We ran r²SCANh on BeHg4Se5 (I-4, tetragonal) and found that its magnetization M is 0.00 μ_B/atom.
When GeTe (Pnma, orthorhombic) is calculated with r²SCAN+D4, the magnetization M is 0.00 μ_B/atom.
We ran r²SCAN+rVV10 on BiGaS3 (Ama2) and found that its magnetization M is 0.00 μ_B/atom.
When Pd5Si2 (C2/c, monoclinic) is calculated with r2SCAN, the magnetization M is 0.00 μ_B/atom.
We ran r²SCAN+U on VCr7Sr16Sb8O48 (I4/m, tetragonal) and found that its magnetization M is 0.01 μ_B/atom.
When Ir5Co3 (C2/c, monoclinic) is calculated with r2SCAN, the magnetization M is 0.94 μ_B/atom.
We ran r²SCAN0 on VZr4Ca23O32 (Cmmm, orthorhombic) (remark: the magnetic order is undecided) and found that its magnetization M is 0.05 μ_B/atom.
We ran r2SCAN on NbV15Si8O56 (R3) and found that its magnetization M is 0.00 μ_B/atom.
We ran r2SCAN on Sr2CaWO6 (I4/m) and found that its magnetization M is 0.00 μ_B/atom.
We ran r²SCAN+rVV10 on Cu4Sc3Si4 (Immm, orthorhombic) and found that its magnetization M is 0.00 μ_B/atom.
We ran r2SCAN on TiHf2O6 (P21/c, monoclinic) and found that its magnetization M is 0.00 μ_B/atom.
When Y6Al3O2 (I4/mmm) is calculated with r²SCAN+rVV10, the magnetization M is 0.00 μ_B/atom.